DFT results

neutral Hf atom interacting with a neutral Pt atom in vacuum, ΔE = E_pair − ΣE_atom, lowest electronic state identified
functional: scalar-relativistic MP2
remark: not checked against measurements
E_int at R = 0.9 Å: 471.4 eV
E_int at R = 1 Å: 279.9 eV

neutral Rh atom interacting with a neutral W atom in vacuum, ΔE = E_pair − ΣE_atom, lowest electronic state identified
functional: scalar-relativistic MP2
remark: not checked against measurements; lacks spin-orbit coupling, which matters here; far from CCSD(T), as second order isn't enough
E_int at R = 1.5 Å: 10.52 eV
E_int at R = 1.6 Å: 2.787 eV
E_int at R = 1.8 Å: -4.114 eV

neutral Cl atom interacting with a neutral Ge atom in vacuum, ΔE = E_pair − ΣE_atom, lowest electronic state identified
functional: scalar-relativistic MP2
remark: not checked against measurements
E_int at R = 0.4 Å: 1954.3 eV
E_int at R = 0.45 Å: 1439.2 eV
E_int at R = 0.5 Å: 1072.9 eV
E_int at R = 0.6 Å: 583.0 eV
E_int at R = 0.7 Å: 334.0 eV
E_int at R = 0.8 Å: 205.2 eV

neutral Ne atom interacting with a neutral Cs atom in vacuum, ΔE = E_pair − ΣE_atom, lowest electronic state identified
functional: scalar-relativistic Hartree-Fock
remark: not checked against measurements
E_int at R = 2 Å: 3.232 eV
E_int at R = 2.2 Å: 1.639 eV
E_int at R = 2.4 Å: 0.837 eV
E_int at R = 2.6 Å: 0.443 eV
E_int at R = 2.8 Å: 0.250 eV
E_int at R = 3 Å: 0.156 eV

neutral Sr atom interacting with a neutral Pb atom in vacuum, ΔE = E_pair − ΣE_atom, lowest electronic state identified
functional: scalar-relativistic CCSD(T)
remark: not checked against measurements; lacks spin-orbit coupling, which matters here
E_int at R = 1.1 Å: 188.6 eV
E_int at R = 1.2 Å: 127.4 eV
E_int at R = 1.3 Å: 87.60 eV
E_int at R = 1.4 Å: 60.99 eV
E_int at R = 1.5 Å: 42.81 eV
E_int at R = 1.6 Å: 30.21 eV

neutral Cr atom interacting with a neutral Ru atom in vacuum, ΔE = E_pair − ΣE_atom, lowest electronic state identified
functional: scalar-relativistic MP2
remark: not checked against measurements; far from CCSD(T), as second order isn't enough
E_int at R = 1.2 Å: 28.41 eV

an isolated pair of neutral S and Pt atoms, lowest electronic state found, relative to the separate atoms
functional: scalar-relativistic r²SCAN
remark: not checked against measurements
E_int at R = 0.3 Å: 7316.4 eV
E_int at R = 0.35 Å: 4910.1 eV
E_int at R = 0.4 Å: 3405.0 eV
E_int at R = 0.45 Å: 2407.4 eV
E_int at R = 0.5 Å: 1736.2 eV
E_int at R = 0.6 Å: 962.5 eV

neutral K atom interacting with a neutral Xe atom in vacuum, ΔE = E_pair − ΣE_atom, lowest electronic state identified
functional: scalar-relativistic PBE0
remark: not checked against measurements
E_int at R = 0.25 Å: 10508.4 eV
E_int at R = 0.3 Å: 6865.9 eV
E_int at R = 0.35 Å: 4634.6 eV
E_int at R = 0.4 Å: 3262.2 eV
E_int at R = 0.45 Å: 2381.1 eV
E_int at R = 0.5 Å: 1789.2 eV

an isolated pair of neutral Rh and In atoms, lowest electronic state found, relative to the separate atoms
functional: scalar-relativistic LDA
remark: not checked against measurements
E_int at R = 1.4 Å: 39.23 eV
E_int at R = 1.5 Å: 23.70 eV
E_int at R = 1.6 Å: 13.52 eV
E_int at R = 1.8 Å: 2.591 eV
E_int at R = 2 Å: -1.831 eV
E_int at R = 2.2 Å: -3.388 eV

neutral Sb atom interacting with a neutral I atom in vacuum, ΔE = E_pair − ΣE_atom, lowest electronic state identified
functional: scalar-relativistic ωB97M-V
remark: not checked against measurements
E_int at R = 0.35 Å: 9770.0 eV
E_int at R = 0.4 Å: 6854.3 eV
E_int at R = 0.45 Å: 4957.1 eV
E_int at R = 0.5 Å: 3668.3 eV
E_int at R = 0.6 Å: 2069.0 eV
E_int at R = 0.7 Å: 1225.8 eV

an isolated pair of neutral B and Pt atoms, lowest electronic state found, relative to the separate atoms
functional: scalar-relativistic ωB97M-V
remark: not checked against measurements; lacks spin-orbit coupling, which matters here
E_int at R = 0.8 Å: 116.7 eV
E_int at R = 0.9 Å: 66.26 eV
E_int at R = 1 Å: 36.80 eV
E_int at R = 1.1 Å: 19.30 eV
E_int at R = 1.2 Å: 8.755 eV
E_int at R = 1.3 Å: 2.362 eV

an isolated pair of neutral V and Ag atoms, lowest electronic state found, relative to the separate atoms
functional: scalar-relativistic ωB97M-V
remark: not checked against measurements
E_int at R = 1.2 Å: 52.34 eV
E_int at R = 1.3 Å: 34.26 eV
E_int at R = 1.4 Å: 22.39 eV
E_int at R = 1.5 Å: 14.55 eV
E_int at R = 1.6 Å: 9.409 eV
E_int at R = 1.8 Å: 3.568 eV

neutral Be atom interacting with a neutral Sc atom in vacuum, ΔE = E_pair − ΣE_atom, lowest electronic state identified
functional: scalar-relativistic CCSD(T)
remark: not checked against measurements
E_int at R = 0.07 Å: 10725.8 eV
E_int at R = 0.1 Å: 6353.2 eV
E_int at R = 0.125 Å: 4480.3 eV
E_int at R = 0.15 Å: 3327.8 eV
E_int at R = 0.2 Å: 2013.5 eV
E_int at R = 0.25 Å: 1296.3 eV

neutral Br atom interacting with a neutral Pb atom in vacuum, ΔE = E_pair − ΣE_atom, lowest electronic state identified
functional: scalar-relativistic LDA
remark: not checked against measurements
E_int at R = 0.8 Å: 649.3 eV
E_int at R = 0.9 Å: 399.6 eV
E_int at R = 1 Å: 250.0 eV

neutral Nb atom interacting with a neutral Cs atom in vacuum, ΔE = E_pair − ΣE_atom, lowest electronic state identified
functional: scalar-relativistic PBE0
remark: not checked against measurements
E_int at R = 0.8 Å: 645.9 eV
E_int at R = 0.9 Å: 416.1 eV
E_int at R = 1 Å: 277.2 eV
E_int at R = 1.1 Å: 187.3 eV
E_int at R = 1.2 Å: 127.3 eV
E_int at R = 1.3 Å: 87.49 eV

neutral Ag atom interacting with a neutral Bi atom in vacuum, ΔE = E_pair − ΣE_atom, lowest electronic state identified
functional: scalar-relativistic MP2
remark: not checked against measurements; lacks spin-orbit coupling, which matters here
E_int at R = 2 Å: 2.251 eV
E_int at R = 2.2 Å: -0.323 eV
E_int at R = 2.4 Å: -1.262 eV

neutral Mn atom interacting with a neutral Kr atom in vacuum, ΔE = E_pair − ΣE_atom, lowest electronic state identified
functional: scalar-relativistic Hartree-Fock
remark: not checked against measurements
E_int at R = 3.25 Å: 0.314 eV
E_int at R = 3.5 Å: 0.192 eV
E_int at R = 3.75 Å: 0.116 eV

neutral Ru atom interacting with a neutral I atom in vacuum, ΔE = E_pair − ΣE_atom, lowest electronic state identified
functional: scalar-relativistic LDA
remark: not checked against measurements
E_int at R = 1.4 Å: 44.44 eV
E_int at R = 1.5 Å: 27.32 eV
E_int at R = 1.6 Å: 16.20 eV
E_int at R = 1.8 Å: 3.829 eV
E_int at R = 2 Å: -1.400 eV
E_int at R = 2.2 Å: -3.346 eV

neutral Be atom interacting with a neutral Zr atom in vacuum, ΔE = E_pair − ΣE_atom, lowest electronic state identified
functional: scalar-relativistic PBE0
remark: not checked against measurements
E_int at R = 1.4 Å: 5.778 eV
E_int at R = 1.5 Å: 3.940 eV
E_int at R = 1.6 Å: 2.633 eV
E_int at R = 1.8 Å: 0.888 eV
E_int at R = 2 Å: -0.330 eV
E_int at R = 2.2 Å: -0.856 eV

neutral Be atom interacting with a neutral K atom in vacuum, ΔE = E_pair − ΣE_atom, lowest electronic state identified
functional: scalar-relativistic MP2
remark: not checked against measurements
E_int at R = 1.3 Å: 11.05 eV
E_int at R = 1.4 Å: 8.398 eV
E_int at R = 1.5 Å: 6.656 eV
E_int at R = 1.6 Å: 5.404 eV
E_int at R = 1.8 Å: 3.584 eV
E_int at R = 2 Å: 2.355 eV

neutral V atom interacting with a neutral Lu atom in vacuum, ΔE = E_pair − ΣE_atom, lowest electronic state identified
functional: scalar-relativistic PBE0
remark: not checked against measurements
E_int at R = 1.3 Å: 29.32 eV
E_int at R = 1.4 Å: 17.77 eV
E_int at R = 1.5 Å: 10.60 eV
E_int at R = 1.6 Å: 6.261 eV
E_int at R = 1.8 Å: 1.928 eV
E_int at R = 2 Å: 0.252 eV

an isolated pair of neutral Cr and Re atoms, lowest electronic state found, relative to the separate atoms
functional: scalar-relativistic LDA
remark: not checked against measurements; lacks spin-orbit coupling, which matters here
E_int at R = 1.6 Å: -1.931 eV
E_int at R = 1.8 Å: -3.775 eV
E_int at R = 2 Å: -3.678 eV

neutral Pd atom interacting with a neutral Pt atom in vacuum, ΔE = E_pair − ΣE_atom, lowest electronic state identified
functional: scalar-relativistic PBE0
remark: not checked against measurements
E_int at R = 0.4 Å: 8015.9 eV
E_int at R = 0.45 Å: 5559.0 eV
E_int at R = 0.5 Å: 3962.8 eV
E_int at R = 0.6 Å: 2166.7 eV
E_int at R = 0.7 Å: 1243.4 eV
E_int at R = 0.8 Å: 724.0 eV

an isolated pair of neutral Br and Te atoms, lowest electronic state found, relative to the separate atoms
functional: scalar-relativistic PBE0
remark: not checked against measurements
E_int at R = 0.3 Å: 10709.3 eV
E_int at R = 0.35 Å: 7301.0 eV
E_int at R = 0.4 Å: 5108.0 eV
E_int at R = 0.45 Å: 3603.0 eV
E_int at R = 0.5 Å: 2626.4 eV
E_int at R = 0.6 Å: 1504.4 eV

neutral C atom interacting with a neutral Mg atom in vacuum, ΔE = E_pair − ΣE_atom, lowest electronic state identified
functional: scalar-relativistic r²SCAN
remark: not checked against measurements
E_int at R = 0.3 Å: 807.0 eV
E_int at R = 0.35 Å: 569.8 eV
E_int at R = 0.4 Å: 408.3 eV
E_int at R = 0.45 Å: 296.8 eV
E_int at R = 0.5 Å: 219.0 eV
E_int at R = 0.6 Å: 125.2 eV

isolated neutral Os–Os atom pair, ΔE = E_pair − ΣE_atom, lowest electronic state identified
functional: scalar-relativistic Hartree-Fock
remark: not checked against measurements; lacks spin-orbit coupling, which matters here
E_int at R = 1.8 Å: 6.750 eV
E_int at R = 2 Å: 2.862 eV

an isolated pair of neutral He and O atoms, lowest electronic state found, relative to the separate atoms
functional: scalar-relativistic LDA
remark: not checked against measurements
E_int at R = 2 Å: 0.002 eV
E_int at R = 2.2 Å: -0.026 eV
E_int at R = 2.4 Å: -0.029 eV

neutral Na atom interacting with a neutral Os atom in vacuum, ΔE = E_pair − ΣE_atom, lowest electronic state identified
functional: scalar-relativistic Hartree-Fock
remark: not checked against measurements
E_int at R = 0.6 Å: 668.7 eV
E_int at R = 0.7 Å: 387.8 eV
E_int at R = 0.8 Å: 240.3 eV

an isolated pair of neutral Ne and P atoms, lowest electronic state found, relative to the separate atoms
functional: scalar-relativistic MP2
remark: not checked against measurements
E_int at R = 1.4 Å: 7.167 eV
E_int at R = 1.5 Å: 5.486 eV
E_int at R = 1.6 Å: 4.382 eV
E_int at R = 1.8 Å: 2.990 eV
E_int at R = 2 Å: 1.663 eV
E_int at R = 2.2 Å: 0.894 eV

an isolated pair of neutral Se and Pb atoms, lowest electronic state found, relative to the separate atoms
functional: scalar-relativistic Hartree-Fock
remark: not checked against measurements
E_int at R = 0.35 Å: 9579.3 eV
E_int at R = 0.4 Å: 6625.1 eV
E_int at R = 0.45 Å: 4681.4 eV
E_int at R = 0.5 Å: 3335.1 eV
E_int at R = 0.6 Å: 1791.3 eV
E_int at R = 0.7 Å: 1043.6 eV

neutral Li atom interacting with a neutral Sc atom in vacuum, ΔE = E_pair − ΣE_atom, lowest electronic state identified
functional: scalar-relativistic CCSD(T)
remark: not checked against measurements
E_int at R = 0.3 Å: 682.9 eV
E_int at R = 0.35 Å: 474.3 eV
E_int at R = 0.4 Å: 339.0 eV
E_int at R = 0.45 Å: 249.6 eV
E_int at R = 0.5 Å: 189.2 eV
E_int at R = 0.6 Å: 116.5 eV

neutral Li atom interacting with a neutral Ca atom in vacuum, ΔE = E_pair − ΣE_atom, lowest electronic state identified
functional: scalar-relativistic PBE0
remark: not checked against measurements
E_int at R = 0.7 Å: 79.81 eV
E_int at R = 0.8 Å: 54.71 eV
E_int at R = 0.9 Å: 37.43 eV
E_int at R = 1 Å: 25.53 eV
E_int at R = 1.1 Å: 17.54 eV
E_int at R = 1.2 Å: 12.28 eV